GeMgO6Sn2 (R3) by DFT-PBE => unit-cell parameter a 5.437 Å, c 14.80 Å, D_calc 5.657 g/cm³, mean nearest-neighbour distance 2.089 Å
barium hafnium zirconium oxide (Ba3HfZr2O9) (Cmmm), +1% (001) biaxial strain by DFT-PBE => unit-cell parameter a 6.034 Å, unit-cell parameter b 18.10 Å, c 4.202 Å, D_calc 6.634 g/cm³, mean nearest-neighbour distance 2.289 Å, minimum distance from O to its nearest neighbors 2.101 Å